Simulation summary

r2SCAN run on PaGa3 (P63/mmc), (0001) surface finished: surface energy γ = 1.2 J m⁻²
r2SCAN run on Sc2WC2Br (P-6m2) finished: total magnetic moment per atom = 0.0 μ_B/atom